Computed values

Within r²SCAN, BaNb₃O₇ (I-4m2, tetragonal) is found to have a plasma energy (minimum over polarisation directions) of 0.32 eV, a fraction of incident solar radiation absorbed by a flat surface of 45 % and a luminous transmittance in daylight (200 nm film) of 3 %.
NaCuS (P6₃/mmc, hexagonal) (gap: HSE06, wavelength: 589, thickness: 500) was studied in r2SCAN with spin-orbit coupling, by independent particles and with the shift to HSE06's gap, at long wavelengths, where its long-wavelength refractive index (IPA + SOC) equals 2.39 and its static-limit birefringence Δn(0) at the independent-particle level (SOC included) equals 0.446.
Within r²SCAN, TbTa4C5 (R-3m) is found to have a crystallographic density Dx of 13.16 g/cm³, a ΔE vs. competing phases of -3 meV per atom and a N(EF) of 0.26 per eV per atom.
CsHgSb (P2₁3, cubic) was studied in GGA-PBEsol, where its formation energy from the elements equals -0.3 eV/atom.
Within HSE, Zn₂Al₃Sb₃Se₂ (C2, monoclinic) is found to have a computed energy band gap of 1.9 eV.
Within AMSET without the carriers' screening of phonons (r2SCAN's bands fitted to HSE06's, with spin-orbit coupling), InGa₂AsTe₃ (Cm, monoclinic) (temperature: 300, bands: hse06, carriers: holes, doping: 19) is found to have a μh (AMSET, 300 K) of 151 cm²/Vs, an AMSET-calculated p-type mobility at 300 K along the axis with the second-highest mobility of 119 cm²/Vs, a fraction of hole scattering due to polar phonons in the pure crystal at 300 K of 92 %, a hole POP scattering rate at 300 K (undoped crystal) of 28.2 per ps, a hole drift mobility μ computed using AMSET at a carrier density of 10¹⁹ cm⁻³ and 300 K of 78 cm²/Vs and a σ (p = 10¹⁹ cm⁻³, 300 K, AMSET) of 125 S/cm.
Within r²SCAN, NaLiCd₂ (P4/mmm, tetragonal) is found to have a formation energy from the elements of -0.1 eV/atom.
Within Boltzmann equation in PET-MAD, on a structure that the potential relaxed and DFT didn't, barium orthogermanate (Ba₂GeO₄) (C2/m, monoclinic) (temperature: 300) is found to have an average κL at 300 K (MLIP, BTE) of 1.74 W/(m·K), a lattice contribution to the thermal conductivity at 300 K, maximum over all directions (Boltzmann transport, machine-learnt potential) of 2.00 W/(m·K), a lattice thermal conductivity along the least conductive direction at 300 K (BTE, machine-learned potential) of 1.51 W/(m·K), a max-to-min anisotropy ratio of the phonon thermal conductivity at 300 K from BTE calculations with a machine-learned force field of 1.33, an orientation-averaged phonon thermal conductivity at 300 K excluding phonon-isotope scattering (BTE with MLIP force constants) of 1.75 W/(m·K) and an average phonon linewidth as a percentage of frequency at 300 K from a BTE calculation with a machine learning potential (MLP) of 3.8 %.
K₂MgH₄ (I4/mmm, tetragonal) was studied in the Bethe-Salpeter equation (on r2SCAN's bands), where its S1 exciton binding energy (BSE) equals 0.846 eV, its energy difference ΔE between the first non-dark singlet state and the lowest singlet state equals 106 meV and its E(S1) − E(T1) equals 364.8 meV.
Ca₃Cu₂S₂F₄ (R-3m, rhombohedral) was studied in optB86b-vdW, where its cell volume per atom equals 15 A^3/atom.
Within r²SCAN, Cs₂Cu₃InS₄ (C222, orthorhombic) is found to have a cell volume per atom of 23 A^3/atom.
Within DD-r2SCANH with spin-orbit coupling, K₂Al₂As₂O₇ (P-3m1, trigonal) is found to have a smallest vertical gap relative to the band gap Eg, both from DD-r2SCANH of 0.10 eV.